Simulation summary

compound & symmetry & theory & remark & result \\
\hline
tetragonal K$_2$CdSiTe$_4$ & I$\bar{4}$2m & GGA-PBEsol & - & orientationally averaged effective hole mass (harmonic average) 0.640 m₀; G$_{VRH}$ 10.38 GPa; polycrystalline Young's modulus (Hill) 26.52 GPa; elastic constant C$_{11}$ 32.15 GPa; elastic constant C$_{12}$ 13.29 GPa \\
cubic KBaHgBi intermetallic & F$\bar{4}$3m & HSE06 & - & orientationally averaged effective hole mass (harmonic average) 0.388 m₀ \\
Cs2GeSeTe & P21/m & MGGAC & - & orientationally averaged effective hole mass (harmonic average) 0.587 m₀ \\
monoclinic Mg$_4$CdBeS$_3$Te$_3$ & Cm & r²SCAN & doubtful & orientationally averaged effective hole mass (harmonic average) 0.678 m₀ \\
monoclinic Cu$_2$HgSiTe$_3$S & Cm & r²SCAN & doubtful: the gap is so narrow that the bands may be inverted & orientationally averaged effective hole mass (harmonic average) 0.205 m₀ \\
monoclinic ZrS$_2$I$_2$ & C2/m & r²SCAN+D3(BJ)-ATM & - & orientationally averaged effective hole mass (harmonic average) 1.964 m₀ \\
trigonal SrNb$_2$O$_6$ (strontium niobium oxide) & P$\bar{3}$1m & GGA-PBEsol & doubtful & orientationally averaged effective hole mass (harmonic average) 3.513 m₀ \\
SrCaMg4Al4N8 & P1 & r²SCAN & - & orientationally averaged effective hole mass (harmonic average) 1.180 m₀; median energy of optical transitions 7.587 eV; energy of mixing ΔE$_{mix}$ (reference states: CaMg$_2$Al$_2$N$_4$ and SrMg$_2$Al$_2$N$_4$, both in space group Cm) 2.510 meV per atom \\